Computed values

[SOGGA] monoclinic CuAgSi₄P₆ in Cm, monoclinic: formation energy = -0.16 eV/atom
[PET-OMat-S (machine-learned potential)] tetragonal MgTi in P4/nmm, tetragonal: formation energy = 0.02 eV/atom
[GAM] orthorhombic Ag₂HgGeSe₂Te₂ in Fmm2, orthorhombic (remark: doubtful: it includes the strain energy of another functional's geometry): formation energy = -0.07 eV/atom
[r²SCAN] orthorhombic ordered Ti₂PtSi₁.₅Ge₀.₅ in Amm2, orthorhombic: formation energy = -0.88 eV/atom